We ran CHGNet 0.3.0 (machine-learned potential) on hexagonal InMo₃Se₃(0001) surface (No. 176) (thickness t = 4.5 Å) and found that its surface energy is 0.52 J/m2.